Q: What does harmonic transition-state theory on RPBE//rev-vdW-DF2 give for the reaction Co(tmeda)Cl2* → Co(tmeda)Cl* + Cl* on Si-terminated CoSi2(111) precovered with 6.1 Co per nm² (1.49 nm² cell, tmeda: tetramethylethylenediamine) (remark: the saddle has no imaginary mode on a rigid slab; may be too fast, as any rise to the separated fragments isn't counted)?
A: The log10 of the fraction of gas-phase collisions with the surface that lead to reaction at 300 °C is -3.5.

Task: estimate the harmonic transition-state theory on optB88-vdW//rev-vdW-DF2 result for the reaction Ni(CH2CHCH2)(Cp)* → Ni(CH2CCH2)(Cp)* + H* on Ni-terminated δ-Ni2Si(100) (axes b < a < c) precovered with 2.9 N(CH3)2 per nm² (1.05 nm² cell) (remark: the same calculation in rev-vdW-DF2 missed its lab check on clean surfaces' barriers; the layer rearranges into a higher form than its reference, and a lower one may exist; may be too fast, as any rise to the separated fragments isn't counted).
Answer: log10 of the reactive sticking probability at 300 °C, assuming no blocking by the layer -5.1

Task: estimate the harmonic transition-state theory on rev-vdW-DF2 result for the reaction Si3H8* → SiH3SiH2* + SiH3* on Co/Si-terminated CoSi(100) precovered with 3.4 CH2CHCH2 per nm² (1.17 nm² cell) (remark: this method missed its lab check on clean surfaces' barriers; the barrier may be far too high, as the path may not begin at the reactant's lowest pose; the layer rearranges into a higher form than its reference, and a lower one may exist; a lower path, on which other bonds change too, may exist).
Answer: log10 of the reactive sticking probability at 300 °C, assuming no blocking by the layer -13.8

Task: estimate the harmonic transition-state theory on optB88-vdW//rev-vdW-DF2 result for Mo(C6H6)2* → Mo(C6H6)* + C6H6* on CO-precovered Mo(110) (9.1 CO/nm²) (1.75 nm² cell) (remark: the same calculation in rev-vdW-DF2 missed its lab check on clean surfaces' barriers; the barrier may be too high, as the path starts above the reactants' lowest state; the path may rise further; any barrier to entering the layer is left out; only an estimate, as no saddle converged; may be too fast, as any rise to the separated fragments isn't counted).
Answer: log10 of the reactive sticking probability at 300 °C, assuming no blocking by the layer 0.0

Task: estimate the harmonic transition-state theory on r2SCAN+rVV10//rev-vdW-DF2 result for the reaction SiH3Cl* → SiH3* + Cl* on Si-terminated NbSi2(10-12) precovered with 3.9 N(CH3)2 per nm² (1.53 nm² cell) (remark: the same calculation in rev-vdW-DF2 missed its lab check on clean surfaces' barriers; the layer rearranges into a higher form than its reference, and a lower one may exist; any barrier to entering the layer is left out; only an estimate, as no saddle converged).
Answer: log10 of the reactive sticking probability at 300 °C, assuming no blocking by the layer -2.6

Task: estimate the harmonic transition-state theory on RPBE//rev-vdW-DF2 result for HCOOH* → COOH* + H* on Ru(0001) precovered with 5.9 Cl/nm² (1.02 nm² cell) (remark: any barrier to entering the layer is left out).
Answer: log10 of the reactive sticking probability at 300 °C, assuming no blocking by the layer -11.5

Q: What does harmonic transition-state theory on rev-vdW-DF2 give for the bond-breaking step Rh(CH2CHCH2)3* → Rh(CH2CHCH2)2(CH2CHCH)* + H* on hydrogen-precovered rhodium (211), 11.2 H nm⁻² (1.78 nm² cell) (remark: this method missed its lab check on clean surfaces' barriers; any barrier to entering the layer is left out; only an estimate, as no saddle converged; may be too fast, as any rise to the separated fragments isn't counted)?
A: The log10 of the reactive sticking probability at 300 °C, assuming no blocking by the layer is 0.0.

Task: estimate the harmonic transition-state theory on RPBE//rev-vdW-DF2 result for the reaction Si3H8* → SiH3SiH2* + SiH3* on Si-terminated tetragonal WSi2(112) precovered with 6.4 Br per nm² (1.24 nm² cell) (remark: the layer has a lower arrangement that the search missed; the surface itself rearranges; the layer rearranges into a higher form than its reference, and a lower one may exist; DFT didn't follow the whole path).
Answer: log10 of the reactive sticking probability at 300 °C, assuming no blocking by the layer -35.2

Task: estimate the harmonic transition-state theory on optB88-vdW//rev-vdW-DF2 result for the dissociation of adsorbed Zn(C2H5)2 into adsorbed Zn(C2H5) and adsorbed C2H5 on Ir(111) bearing 3.1 acetylacetonate ligands per nm² (1.61 nm² cell, acac: acetylacetonate) (remark: the same calculation in rev-vdW-DF2 missed its lab check on clean surfaces' barriers; the layer has a lower arrangement that the search missed; the layer rearranges into a higher form than its reference, and a lower one may exist; the search may have missed a lower arrangement of the layer; getting through the layer probably has a higher barrier; may be too fast, as any rise to the separated fragments isn't counted).
Answer: log10 of the reactive sticking probability at 300 °C, assuming no blocking by the layer -6.8

Task: estimate the harmonic transition-state theory on RPBE//rev-vdW-DF2 result for the decomposition of surface-bound SiH3CH3 to surface-bound SiH2CH3 and H on Si-terminated PtSi(011) (b < a < c) bearing an F precoverage of 7.6 per nm² (1.58 nm² cell) (remark: the layer has a lower arrangement that the search missed; the saddle has no imaginary mode on a rigid slab; the surface itself rearranges; counts from the reactant's rearranged layer; the top may be too high, as its layer is in a higher form than the reactant's; may include a further rebuilding of the surface; any barrier to entering the layer is left out).
Answer: log10 of the reactive sticking probability at 300 °C, assuming no blocking by the layer -13.1

Task: estimate the harmonic transition-state theory on rev-vdW-DF2 result for SiH3CH3(ads) → SiH2CH3(ads) + H(ads) on TiSi2(111) (C54 phase, Si termination, F precoverage 15.4 nm⁻²) (1.36 nm² cell) (remark: this method missed its lab check on clean surfaces' barriers; the layer has a lower arrangement that the search missed; the surface itself rearranges; counts from the reactant's rearranged layer; the top may be too high, as its layer is in a higher form than the reactant's; may include a further rebuilding of the surface).
Answer: log10 of the reactive sticking probability at 300 °C, assuming no blocking by the layer -19.8

Task: estimate the harmonic transition-state theory on rev-vdW-DF2 result for the reaction Cu(P(CH3)3)(Cp)* → Cu(P(CH3)3)* + (Cp)* on Al-terminated θ-CuAl2(001) precovered with 2.7 CH3CH(CH2)CH3 per nm² (1.83 nm² cell) (remark: this method missed its lab check on clean surfaces' barriers; the saddle has no imaginary mode on a rigid slab; the surface itself rearranges; the layer rearranges into a higher form than its reference, and a lower one may exist; the search may have missed a lower arrangement of the layer; may be too fast, as any rise to the separated fragments isn't counted).
Answer: log10 of the reactive sticking probability at 300 °C, assuming no blocking by the layer 0.0

Q: What does harmonic transition-state theory on rev-vdW-DF2 give for the reaction Ni(EtCp)2* → Ni(EtCp)* + (EtCp)* on Ni/Si-terminated NiSi(111) precovered with 3.9 CH3 per nm² (1.54 nm² cell) (remark: this method missed its lab check on clean surfaces' barriers; a lower path may have been missed; any barrier to entering the layer is left out; DFT didn't follow the whole path; may be too fast, as any rise to the separated fragments isn't counted)?
A: The log10 of the reactive sticking probability at 300 °C, assuming no blocking by the layer is -5.0.

Task: estimate the harmonic transition-state theory on rev-vdW-DF2 result for the reaction TiCpCl3* → TiCl3* + (Cp)* on Al-terminated γ-TiAl(110) precovered with 6.6 H per nm² (1.37 nm² cell) (remark: this method missed its lab check on clean surfaces' barriers; counts from the reactant's rearranged layer; the top may be too high, as its layer is in a higher form than the reactant's; DFT didn't follow the whole path; may be too fast, as any rise to the separated fragments isn't counted).
Answer: log10 of the reactive sticking probability at 300 °C, assuming no blocking by the layer 0.0

Q: What does harmonic transition-state theory on r2SCAN+rVV10//rev-vdW-DF2 give for SiH3Cl(a) → SiH3(a) + Cl(a) on Si-terminated Mo3Si(110) predosed to a coverage of 17.0 O atoms/nm² (1.35 nm² cell) (remark: the same calculation in rev-vdW-DF2 missed its lab check on clean surfaces' barriers; the layer has a lower arrangement that the search missed; the barrier may be too high, as the path starts above the reactants' lowest state; the surface itself rearranges; counts from the reactant's rearranged layer; the top may be too high, as its layer is in a higher form than the reactant's; the search may have missed a lower arrangement of the layer; may include a further rebuilding of the surface)?
A: The log10 of the reactive sticking probability at 300 °C, assuming no blocking by the layer is -27.8.

Task: estimate the harmonic transition-state theory on optB88-vdW//rev-vdW-DF2 result for the reaction Al(CH3CH(CH2)CH3)3* → Al(CH3CH(CH2)CH3)2* + CH3CH(CH2)CH3* on Al/Ni-terminated NiAl(110) precovered with 1.8 CH2CHCH2 per nm² (1.64 nm² cell) (remark: the same calculation in rev-vdW-DF2 missed its lab check on clean surfaces' barriers; the barrier may be too high, as the path starts above the reactants' lowest state; the saddle has no imaginary mode on a rigid slab; the layer rearranges into a higher form than its reference, and a lower one may exist; any barrier to entering the layer is left out; may be too fast, as any rise to the separated fragments isn't counted).
Answer: log10 of the reactive sticking probability at 300 °C, assuming no blocking by the layer 0.0

Task: estimate the harmonic transition-state theory on optB88-vdW//rev-vdW-DF2 result for SiH2I2(a) → SiH2I(a) + I(a) on Si-terminated TaSi2(10-12) predosed to a coverage of 7.9 Br atoms/nm² (1.53 nm² cell) (remark: the same calculation in rev-vdW-DF2 missed its lab check on clean surfaces' barriers; the layer has a lower arrangement that the search missed; the surface itself rearranges; the layer rearranges into a higher form than its reference, and a lower one may exist; may include a further rebuilding of the surface; only an estimate, as no saddle converged).
Answer: log10 of the reactive sticking probability at 300 °C, assuming no blocking by the layer -22.8

Task: estimate the harmonic transition-state theory on r2SCAN+rVV10//rev-vdW-DF2 result for the reaction TiF4* → TiF3* + F* on Al-terminated Al3Ti(110) precovered with 15.0 F per nm² (1.4 nm² cell) (remark: the same calculation in rev-vdW-DF2 missed its lab check on clean surfaces' barriers; the layer has a lower arrangement that the search missed; the surface itself rearranges; the layer rearranges into a higher form than its reference, and a lower one may exist; may include a further rebuilding of the surface; a lower path, on which other bonds change too, may exist; only an estimate, as no saddle converged; may be too fast, as any rise to the separated fragments isn't counted).
Answer: log10 of the reactive sticking probability at 300 °C, assuming no blocking by the layer -22.8

Task: estimate the harmonic transition-state theory on RPBE//rev-vdW-DF2 result for the reaction Rh(CH2CHCH2)(CO)2* → Rh(CH2CHCH)(CO)2* + H* on Si-terminated MnP-type RhSi(011) (axes b < a < c) precovered with 12.6 Si per nm² (1.58 nm² cell) (remark: the surface itself rearranges; the search may have missed a lower arrangement of the layer; may be too fast, as any rise to the separated fragments isn't counted).
Answer: log10 of the fraction of gas-phase collisions with the surface that lead to reaction at 300 °C -11.4

Task: estimate the harmonic transition-state theory on optB88-vdW//rev-vdW-DF2 result for the reaction RuCl2(CO)3* → RuCl(CO)3* + Cl* on Al-terminated RuAl(100) precovered with 14.9 Al per nm² (1.07 nm² cell) (remark: the same calculation in rev-vdW-DF2 missed its lab check on clean surfaces' barriers; the layer is metastable; a lower path, on which other bonds change too, may exist; may be too fast, as any rise to the separated fragments isn't counted).
Answer: log10 of the fraction of gas-phase collisions with the surface that lead to reaction at 300 °C 0.0

Q: What does harmonic transition-state theory on r2SCAN+rVV10//rev-vdW-DF2 give for the reaction AlCl3* → AlCl2* + Cl* on Al/Ir-terminated IrAl(110) precovered with 15.6 Ir per nm² (1.02 nm² cell) (remark: the same calculation in rev-vdW-DF2 missed its lab check on clean surfaces' barriers; may be too fast, as any rise to the separated fragments isn't counted)?
A: The log10 of the fraction of gas-phase collisions with the surface that lead to reaction at 300 °C is 0.0.